{"formula": "B1-MgO/B1-BeO (111) superlattice", "case": "period of 2 + 1 cation planes, relaxed to zero stress", "xc": "r2SCAN+rVV10", "remark": "not checked against measurements; the rock-salt cell is probably only metastable; the rock-salt cell is far from its ideal form", "E − [0.667 E(rs-MgO) + 0.333 E(wz-BeO)] [meV per formula unit]": 347.6}